{"formula": "Sr2F3Cl", "sg": "R3m, rhombohedral", "case": "(11-20) slab, 6.3 Å film", "xc": "PBEsol+D3(BJ)", "electron affinity (EA) [eV]": 0.45}
{"formula": "hcp Tc", "sg": "P63/mmc, hexagonal", "case": "(10-10) slab, 11.8 Å film", "xc": "vdW-DF", "density of states within about 0.2 eV of the Fermi energy [states/eV per atom]": 1.075}
{"formula": "CsCl-type ZnTi", "xc": "DFT-PBEsol", "unit-cell edge length a [Å]": 3.099, "observed": "a = 3.146 Å (B2 (CsCl type))"}
{"formula": "rutile SnO2", "sg": "P42/mnm", "case": "(100) surface, 4.8 Å film", "xc": "HSE06@PBE", "electron affinity (EA) [eV]": 6.08, "observed": "SnO2 (P42/mnm): electron affinity = 4.8 eV"}